DFT results

We ran r2SCAN meta-GGA on interstitial La in a-SiCN:H with 39 at.% H (+1 charge state, average over supercells) (remark: the glass is a bond-switching model) and found that its Bader charge of La at the highest-energy point of the migration path is 1.97 e, its saddle-point net spin moment for migration is 0 μB, its minimum La–neighbour separation at the saddle point of the migration path is 2.13 angstrom and its distortion energy of the amorphous matrix at the saddle point for migration is 6.85 eV.